DFT results

Q: What does r2SCAN meta-GGA give for FeRhSn (space group F-43m)?
A: The formation energy per atom is -0.15 eV per atom.

Q: What does r2SCAN+rVV10 give for ZrSnSeS$_2$ (space group #62)?
A: The formation energy per atom is -1.26 eV per atom.

Q: What does r2SCAN meta-GGA give for titanium vanadium nitride (TiVN) (space group #129)?
A: The formation energy per atom is -1.35 eV per atom.

Task: estimate the r2SCAN+D4 result for Bi$_4$Nb$_3$O$_{12}$Cl$_3$ (space group #1).
Answer: formation energy per atom -2.14 eV per atom

Task: estimate the r2SCAN meta-GGA result for RuCu (space group Fd-3m).
Answer: formation energy per atom 0.26 eV per atom

Q: What does r2SCAN meta-GGA give for La$_{12}$OCl$_{34}$ (space group #2)?
A: The formation energy per atom is -2.81 eV per atom.

Task: estimate the rev-vdW-DF2 result for SmBr$_2$F (space group #160).
Answer: formation energy per atom -2.72 eV per atom

Task: estimate the HSE06 hybrid DFT result for copper gold aluminum oxide (CuAuAl$_2$O$_4$) (space group #166).
Answer: formation energy per atom -2.06 eV per atom

Task: estimate the r2SCAN+rVV10 result for lithium mercury indium telluride (LiHg$_2$InTe$_4$) (space group #121).
Answer: formation energy per atom -0.45 eV per atom

Task: estimate the DFT (PBEsol) result for yttrium magnesium fluoride (YMgF$_5$) (space group #15).
Answer: formation energy per atom -3.85 eV per atom

Q: What does r2SCAN meta-GGA give for Zn$_3$TeO$_6$ (space group #148)?
A: The formation energy per atom is -1.46 eV per atom.

Q: What does r2SCAN meta-GGA give for WSi$_2$P$_4$ (space group #11)?
A: The formation energy per atom is -0.24 eV per atom.

Q: What does HSE06+D3 give for cesium lithium copper telluride (Cs$_2$Li$_3$CuTe$_3$) (space group #12)?
A: The formation energy per atom is -1.03 eV per atom.

Task: estimate the r2SCAN meta-GGA result for Cu2Ga2TeSe3 (space group C2).
Answer: formation energy per atom -0.50 eV per atom

Q: What does r2SCAN meta-GGA give for gadolinium titanium oxide (Gd$_7$Ti$_5$O$_{20}$) (space group #26)?
A: The formation energy per atom is -3.57 eV per atom.

Q: What does r2SCAN meta-GGA give for Ac4Sc3O10 (space group P21/c)?
A: The formation energy per atom is -3.67 eV per atom.

Task: estimate the r2SCAN+U result for titanium vanadium tungsten oxide (TiV$_2$WO$_{10}$) (space group #4).
Answer: formation energy per atom -2.50 eV per atom

Q: What does r2SCAN meta-GGA give for intermetallic ZrCu$_4$Zn (space group #216)?
A: The formation energy per atom is -0.18 eV per atom.

Task: estimate the r2SCAN+rVV10 result for Ba7Zn2In4Sn6Br2 (space group R3m).
Answer: formation energy per atom -0.92 eV per atom

Q: What does r2SCAN+rVV10 give for Y3O3SeF (space group R-3m)?
A: The formation energy per atom is -3.71 eV per atom.

Q: What does r2SCAN meta-GGA give for platinum titanium oxide (PtTiO$_4$) (space group #65)?
A: The formation energy per atom is -1.96 eV per atom.

Task: estimate the r2SCAN+U result for CaFeHfSb$_2$(PO$_4$)$_6$ (space group #146).
Answer: formation energy per atom -2.50 eV per atom

Task: estimate the r2SCAN meta-GGA result for Li6MgTe4 (space group P42/nmc).
Answer: formation energy per atom -1.16 eV per atom

Q: What does DFT (PBEsol) give for SrCaSi (space group Pnma)?
A: The formation energy per atom is -0.48 eV per atom.